With MACE-MPA-0+D3(BJ) (machine-learned potential), we obtain for SnGeSi2O8 (P1) (remark: doubtful: the cell and its end members may not have kept one structure) an enthalpy of mixing ΔH_mix from the Pc end members GeSiO4 and SnSiO4 of 1.348 meV atom⁻¹.